First-principles data

Q: What does RPBE at r²SCAN's lattice give for the oxygen-carbon pair (O_N–C_N) in c-BN (charge +1, C1 but nearly Cs symmetry, atom: the defect's C, with 4 B as neighbours)?
A: The Einstein wavenumber ν̃_E in the stiffest direction with the remaining atoms held fixed (supercell of 96 sites, one k-point) is 978 cm^-1.

Task: estimate the hybrid DFT (HSE06) result for Bi on Si's site next to interstitial N in diamond cubic Si [Fd-3m] (charge +1, spin 1/2, about Cs symmetry, nucleus: Si with 4 Si at 2.36 Å, 9.56 Å from the atom with the most spin) (remark: sensitive to the k-mesh; the isotropic part lacks core polarization).
Answer: smallest-magnitude principal value of the ²⁹Si hyperfine tensor -15.5 MHz, median-magnitude eigenvalue of A(²⁹Si) -16.3 MHz and ²⁹Si principal hyperfine coupling constant of largest magnitude -22.0 MHz

Q: What does DFT (r2SCAN) give for the aluminum recoil atom in AlF3 (α-AlF3 structure, bonded to 6 F, 176-atom cell at 0 K, kicked about 3° off [0001], 52° from pointing at a bonded neighbour, on a line that passes 1.4 Å from the F atom 1.1 Å ahead, one trajectory after a recoil of 9.09 eV) (remark: not checked against measurements)?
A: The stored energy E_stored of the displacement damage after structural relaxation is 5.38 eV.

Q: What does DD-RSH-CAM give for niobium at the copper position in cuprite (Cu2O) (remark: this charge state isn't settled)?
A: The nearest-neighbour Nb–O distance, charge state +3 is 1.93 Å, the off-centre displacement of the Nb atom at charge +3 is 0.07 Å, the nearest-neighbour Nb–O distance, charge state +2 is 1.96 Å, the off-centre displacement of the Nb atom at charge +2 is 0.00 Å, the nearest-neighbour Nb–O distance, charge state +1 is 1.95 Å and the off-centre displacement of the Nb atom at charge +1 is 0.01 Å.

Q: What does r²SCAN+rVV10 give for the reaction SiH2Cl2 → SiH2Cl* + Cl* (dissociative adsorption) on bare α-Al2O3(0001) (1.37 nm² cell)?
A: The top of the slab's occupied states referenced to vacuum before the step is -6.70 eV, the slab ε_LUMO referenced to the vacuum level (before reaction) is -1.34 eV and the outward dipole change Δμ per cell (TS − initial surface) is -0.36 e Å.

Q: What does PBEsol on rescaled r²SCAN geometries give for an interstitial phosphorus atom in RhAl [Pm-3m] (under 1 bar of P2, if no compound forms) (remark: not checked against measurements; the small cell strains the interstitial, raising its energy)?
A: The log10 of the phosphorus solubility (atoms per host atom) at 100 °C is -63.1, the log10 of the phosphorus solubility (atoms per host atom) at 400 °C is -36.9 and the log10 of the phosphorus solubility (atoms per host atom) at 800 °C is -24.7.

Task: estimate the hybrid DFT (HSE06) result for an interstitial phosphorus atom in bixbyite In2O3 (charge +5).
Answer: nearest-neighbor P–O distance 1.53 Å and 2nd to 4th shortest P–O interatomic distance 1.54 Å

Q: What does binary-encounter-Bethe (BEB) theory on G0W0 levels//ωB97X-D3(BJ) give for gaseous ZrCpCl2 (name: dichloro(cyclopentadienyl)zirconium) (remark: not checked against measurements)?
A: The total EI cross section (8 eV) is 0.152 Å², the total EI cross section (10 eV) is 0.503 Å², the total EI cross section (12 eV) is 1.52 Å², the total EI cross section (15 eV) is 4.65 Å², the total EI cross section (20 eV) is 9.98 Å² and the total EI cross section (30 eV) is 17.1 Å².

Task: estimate the r²SCAN+rVV10 result for the band of the bend of OH bonded to Si and Zr (mixed with the Si-O stretch of OH bonded to Si; one mode per cell) at the reacting site before the step Zr-O-H* + Hf(NMe2)4 → Zr-O-Hf(NMe2)3* + HNMe2 (earlier: ZrCl4 binds at O-H and loses Cl as HCl, then H2O replaces the grafted group's Cl with OH, releasing HCl (three times)) on (101) surface of α-cristobalite SiO2 with 4.9 Q³ silanols/nm² (1.6 nm² cell) (remark: such values missed their lab check in r2SCAN+rVV10).
Answer: harmonic wavenumber 990 cm^-1

Task: estimate the r²SCAN+rVV10 result for the reaction Si-O + CH3OH → Si-OCH3 + H-O of one molecule with one Si-O bond in HfSiO4 (amorphous) (at one 1.62 Å bond picked for a low transition state, with the attacked Si bonded to 4 O, and the leaving O to 1 Si and 2 Hf at angles of 93° and 171° to the bond) (remark: barely checked against measurements; a learned potential made the glass; other bonds change too; probably about 0.2 eV too low, to judge by coupled cluster on molecules; the search is unsure in glasses with a metal; the highest of 2 saddles; the attacked bond doesn't fully break; a higher saddle may lie on the way).
Answer: relative TS energy ΔETS (w.r.t. the gas-phase reactant and guest-free glass) 0.57 eV

Task: estimate the r²SCAN+rVV10 result for a shorted capacitor of tetragonal (P42/nmc) Hf0.5Zr0.5O2 (100) between Ru(0001) electrodes (8 cation planes thick, ordered alloy, clamped to the polar phase's lattice, pseudocubic indices, fourfold axis in the plane along the polar phase's long axis, hcp Ru strained to fit the film, abrupt single-domain model, at the narrower of its two interfaces) (remark: not checked against measurements; the electrode is strained by up to 5.9%; the film reconstructed here).
Answer: areal density of Hf(film)–Ru(electrode) contacts 13.9 per nm², shortest Hf(film)–Ru(electrode) distance 2.94 Å and mean interfacial bond length between film Hf and electrode Ru 3.37 Å

Task: estimate the RPBE//rev-vdW-DF2 result for atomic H adsorbed on Al-terminated γ-TiAl(110) precovered with 21.2 F per nm² (1.37 nm² cell) (remark: the same calculation in rev-vdW-DF2 missed its lab check on clean surfaces; the surface itself rearranges; the layer rearranges into a lower form than its reference; an adsorbed state may be short-lived; may include a further rebuilding of the surface; the layer is metastable).
Answer: energy of formation from H2(g) 0.27 eV and change in adsorption energy relative to the clean surface (positive = weaker binding) 0.68 eV

Q: What does PBEsol on rescaled r²SCAN geometries give for the Cu_Ru-O_i pair in Ru [P6_3/mmc] (96-site supercell, 1.86 Å apart, sharing no host neighbours, O beside 3 Ru) (remark: not checked against measurements; the interaction reaches far, so further shells and periodic images may matter)?
A: The binding energy (positive for attraction) is 0.204 eV.

Q: What does r²SCAN on r²SCAN+rVV10 geometries give for the reaction Si-O + HF → Si-F + H-O of one molecule with one Si-O bond in amorphous CaMgSi2O6 (at one 1.6 Å bond picked for a low transition state, with the attacked Si bonded to 4 O, and the leaving O to 1 Si and 2 Ca at angles of 94° and 134° to the bond) (remark: barely checked against measurements; a learned potential made the glass; other bonds change too; probably about 0.2 eV too low, to judge by coupled cluster on molecules; the search is unsure in glasses with a metal; includes the molecule's move from another atom, where it may react more easily; the attacked bond doesn't fully break)?
A: The activation barrier ΔE‡ referenced to the molecule's most stable precursor state at the bond is 0.59 eV.

Q: What does HSE06 on r²SCAN geometries give for a Zn atom (bonded to 4 O; 2.53 Å from the defect) at an O vacancy (charge +2; the missing O was bonded to 4 Zn; nearest metals Zn at 2.1 Å, Zn at 2.4 Å, Zn at 2.5 Å, Zn at 2.5 Å and Zn at 3.0 Å) in amorphous Ga-Zn oxide (Ga:Zn = 1:5) (remark: such values missed their lab check; a learned potential made the glass)?
A: The ⁶⁷Zn NQCC (C_Q) is -31.1 MHz.

Q: What does DFT (r2SCAN) give for a Ga atom (with a share of the trapped electrons; neighbours O at 1.90, 1.92 and 1.96 Å; nearest metal Zn at 2.43 Å; 3.41 Å from the defect) at interstitial H (charge -1; as a hydroxyl; nearest metals Ga at 2.5 Å, Zn at 2.5 Å, In at 3.0 Å, In at 3.0 Å and Ga at 3.0 Å) in amorphous In-Ga-Zn oxide (In:Ga:Zn = 1:3:6) (remark: not checked against measurements; a learned potential made the glass; it may ionize in a larger cell; metals trap two of the electrons, and in HSE06 such forms are almost never as stable as charge +1; without the cell's charged background, about 0.2 eV higher per unit of positive charge; with the core hole its sign may differ)?
A: The initial-state Ga 1s binding energy relative to the average for gallium in the defect-free film is -0.13 eV and the Ga 1s BE shift (initial state only, same atom, defective minus pristine) is -0.68 eV.